Computed values

Task: estimate the r2SCAN meta-GGA result for Zn10Co2Y (No. 69).
Answer: magnetic moment at the Y site 0.03 μB and magnetic moment at the Co site 1.56 μB

Q: What does r²SCAN shifted to the HSE06 gap give for akimotoite (MgSiO3)?
A: The photon energy at which the direct absorption coefficient reaches 1 μm⁻¹ is 8.27 eV, the calculated offset of the absorption onset above the band gap is 0.13 eV, the photon energy at which the direct absorption coefficient reaches 10 μm⁻¹ is 8.81 eV, the direct-transition absorption coefficient α(589 nm) is 0.00 per μm and the η_max of an ideal 0.5 μm thick solar cell (direct transitions only) is 0.0 %.

Task: estimate the r2SCAN meta-GGA result for MgPd2 (I4/mmm).
Answer: electric field gradient V_zz at Mg 0.02 ×10²¹ V/m², electric field gradient V_zz at Pd 2.00 ×10²¹ V/m², η_Q(Pd) 0.00, absolute value of the nuclear quadrupole coupling constant of palladium 31.9 MHz and highest nuclear quadrupole resonance frequency of palladium 9.56 MHz

Task: estimate the r2SCAN meta-GGA result for MnCoRuGe (F-43m).
Answer: K_0 196 GPa